Computed values

[LMBJ] GaAl₄P₂N₃ (C2, No. 5) (remark: doubtful): directionally averaged hole effective mass (harmonic mean) = 2.337 mₑ
[r2SCAN] LuTaO₄ (lutetium tantalate) (I4₁/a, No. 88): directionally averaged hole effective mass (harmonic mean) = 2.031 mₑ, highest Γ-point phonon frequency of the simulation cell = 815.9 cm⁻¹
[OFR2] Fr₂BaSrF₆ (Fm3̄m, No. 225) (remark: doubtful): directionally averaged hole effective mass (harmonic mean) = 1.477 mₑ
[r2SCAN] YTeF (P6₃mc, No. 186): directionally averaged hole effective mass (harmonic mean) = 0.658 mₑ
[LAK] Sr₂PdH₄ (I4/mmm, No. 139): directionally averaged hole effective mass (harmonic mean) = 1.073 mₑ
[PBEsol] MgCdZn₃O₅ (R3m, No. 160): directionally averaged hole effective mass (harmonic mean) = 0.518 mₑ, VRH shear modulus G = 32.29 GPa, isotropic Young's modulus in the Voigt–Reuss–Hill (VRH) scheme = 89.37 GPa, C11 = 182.5 GPa, C12 = 99.31 GPa
[r²SCAN+D3(BJ)+SOC] Ag₃ZrF₇ (Cm, No. 8) (remark: doubtful): directionally averaged hole effective mass (harmonic mean) = 6.437 mₑ
[LDA] BaZn₂P₂ (P3̄m1, No. 164), lattice parameters set to SrZn₂P₂ values (remark: doubtful: the gap is so narrow that the bands may be inverted): directionally averaged hole effective mass (harmonic mean) = 0.190 mₑ